PBEsol on HSE06 geometries predicts that a substitutional chlorine atom (Cl$_{Si}$) in c-silicon (charge 0, spin 1/2, about C1 symmetry, nucleus: Si with 4 Si at 2.35 to 2.36 Å, 6.81 Å from the atom with the most spin) (remark: may be spin-contaminated; rough, as it's sensitive to the k-mesh; the isotropic part lacks core polarization) has an isotropic HFCC of ²⁹Si of 2.84 MHz and an A$_{dip}$(²⁹Si) (A∥ = A$_{iso}$ + 2A_dip) of 0.29 MHz.
HSE06 hybrid DFT gives a magnesium-for-silicon substitution (Mg$_{Si}$) in β-silicon carbide (3C polytype, charge +1, spin 3/2, about Td symmetry, nucleus: Si with 4 C at 1.88 to 1.89 Å, 3.58 Å from the atom with the most spin, mean of 6 alike) (remark: the isotropic part lacks core polarization) an isotropic HFCC of ²⁹Si of 0.62 MHz and an A$_{dip}$(²⁹Si) (A∥ = A$_{iso}$ + 2A_dip) of -0.11 MHz.